formula, symmetry, functional, density ρ [g/cm3], formation energy with respect to competing phases [meV/atom], density of states at the Fermi level [per eV per atom]
HfV26C27, Fm-3m, DFT-PBEsol, 6.35, 86, 0.55